Computed values

Calculations on CaSn2P2 (P63/mmc) with r²SCAN+rVV10 shifted to the HSE06 gap yield a calculated absorption onset relative to the band gap of 1.07 eV, a direct absorption edge (α = 10 μm⁻¹) of 2.36 eV, an α_dir(589 nm) of 2.4 per μm and a limiting efficiency of a 0.5-micrometre-thick solar cell based on the direct absorption spectrum of 8.4 %.

With r²SCAN+U shifted to the HSE06 gap, we obtain for Cs3 F6 U1 (C2/m, #12) a calculated absorption onset relative to the band gap of 1.95 eV, a direct absorption edge (α = 10 μm⁻¹) of 8.51 eV, an α_dir(589 nm) of 0.041 per μm and a limiting efficiency of a 0.5-micrometre-thick solar cell based on the direct absorption spectrum of 2.5 %.

With r²SCAN shifted to the HSE06 gap, we obtain for Mg2 Mo1 N4 W1 (P-6m2, #187) a calculated absorption onset relative to the band gap of 1.26 eV, a direct absorption edge (α = 10 μm⁻¹) of 2.91 eV, an α_dir(589 nm) of 0.00 per μm and a limiting efficiency of a 0.5-micrometre-thick solar cell based on the direct absorption spectrum of 5.8 %.

Calculations on Li8 Sb2 Se1 (Immm, #71) with r²SCAN shifted to the HSE06 gap yield a calculated absorption onset relative to the band gap of 0.67 eV, a direct absorption edge (α = 10 μm⁻¹) of 3.02 eV, an α_dir(589 nm) of 2.5 per μm and a limiting efficiency of a 0.5-micrometre-thick solar cell based on the direct absorption spectrum of 15.6 %.

Calculations on Ba1 Ce1 Cu1 S3 (Cmcm, #63) with r²SCAN+rVV10 shifted to the HSE06 gap yield a calculated absorption onset relative to the band gap of 0.85 eV, a direct absorption edge (α = 10 μm⁻¹) of 4.69 eV, an α_dir(589 nm) of 0.00 per μm and a limiting efficiency of a 0.5-micrometre-thick solar cell based on the direct absorption spectrum of 8.2 %.

With r²SCAN+rVV10 shifted to the HSE06 gap, we obtain for Bi2 K1 Rb1 S4 (C2, #5) a calculated absorption onset relative to the band gap of 0.19 eV, a direct absorption edge (α = 10 μm⁻¹) of 3.10 eV, an α_dir(589 nm) of 0.00 per μm and a limiting efficiency of a 0.5-micrometre-thick solar cell based on the direct absorption spectrum of 12.4 %.

Calculations on Br1 Cu1 I3 In1 (P1, #1) with r²SCAN+rVV10 shifted to the HSE06 gap yield a calculated absorption onset relative to the band gap of 0.06 eV, a direct absorption edge (α = 10 μm⁻¹) of 2.97 eV, an α_dir(589 nm) of 0.00 per μm and a limiting efficiency of a 0.5-micrometre-thick solar cell based on the direct absorption spectrum of 12.1 %.

Calculations on Ca3CdS4 (P4/mmm) with r²SCAN shifted to the HSE06 gap yield a calculated absorption onset relative to the band gap of 0.35 eV, a direct absorption edge (α = 10 μm⁻¹) of 3.99 eV, an α_dir(589 nm) of 0.00 per μm and a limiting efficiency of a 0.5-micrometre-thick solar cell based on the direct absorption spectrum of 4.9 %.

With r²SCAN+rVV10 shifted to the HSE06 gap, we obtain for Er2 La1 Rb3 Te6 (C2/m, #12) (remark: 4f levels left out) a calculated absorption onset relative to the band gap of 0.76 eV, a direct absorption edge (α = 10 μm⁻¹) of 2.97 eV, an α_dir(589 nm) of 0.00 per μm and a limiting efficiency of a 0.5-micrometre-thick solar cell based on the direct absorption spectrum of 4.9 %.

With r²SCAN shifted to the HSE06 gap, we obtain for Cl1 O4 Ru1 Sr1 (P-1, #2) a calculated absorption onset relative to the band gap of 0.07 eV, a direct absorption edge (α = 10 μm⁻¹) of 3.15 eV, an α_dir(589 nm) of 1.7 per μm and a limiting efficiency of a 0.5-micrometre-thick solar cell based on the direct absorption spectrum of 17.9 %.

Calculations on Na2 S4 Sn1 U1 (P2/m, #10) with r²SCAN shifted to the HSE06 gap yield a calculated absorption onset relative to the band gap of 0.31 eV, a direct absorption edge (α = 10 μm⁻¹) of 2.47 eV, an α_dir(589 nm) of 0.94 per μm and a limiting efficiency of a 0.5-micrometre-thick solar cell based on the direct absorption spectrum of 17.3 %.

With r²SCAN+rVV10 shifted to the HSE06 gap, we obtain for Dy1 Er3 Na4 Se8 (R-3m, #166) (remark: 4f levels left out) a calculated absorption onset relative to the band gap of 0.98 eV, a direct absorption edge (α = 10 μm⁻¹) of 3.70 eV, an α_dir(589 nm) of 0.00 per μm and a limiting efficiency of a 0.5-micrometre-thick solar cell based on the direct absorption spectrum of 0.7 %.

Calculations on Ba1 Mn2 O8 (Fddd, #70) with r²SCAN shifted to the HSE06 gap yield a calculated absorption onset relative to the band gap of 0.05 eV, a direct absorption edge (α = 10 μm⁻¹) of 2.41 eV, an α_dir(589 nm) of 0.00 per μm and a limiting efficiency of a 0.5-micrometre-thick solar cell based on the direct absorption spectrum of 15.8 %.

With r²SCAN shifted to the HSE06 gap, we obtain for Ir1 O6 Sr2 Zn1 (I4/m, #87) a calculated absorption onset relative to the band gap of 0.42 eV, a direct absorption edge (α = 10 μm⁻¹) of 2.38 eV, an α_dir(589 nm) of 0.72 per μm and a limiting efficiency of a 0.5-micrometre-thick solar cell based on the direct absorption spectrum of 15.4 %.

With r²SCAN+U shifted to the HSE06 gap, we obtain for Zn3Fe4Mo6O24 (P-1) a calculated absorption onset relative to the band gap of 0.34 eV, a direct absorption edge (α = 10 μm⁻¹) of 3.70 eV, an α_dir(589 nm) of 2.4 per μm and a limiting efficiency of a 0.5-micrometre-thick solar cell based on the direct absorption spectrum of 20.0 %.

With r²SCAN shifted to the HSE06 gap, we obtain for Cr1 La1 O6 Po1 (P-31c, #163) a calculated absorption onset relative to the band gap of 0.12 eV, a direct absorption edge (α = 10 μm⁻¹) of 2.30 eV, an α_dir(589 nm) of 0.00 per μm and a limiting efficiency of a 0.5-micrometre-thick solar cell based on the direct absorption spectrum of 16.1 %.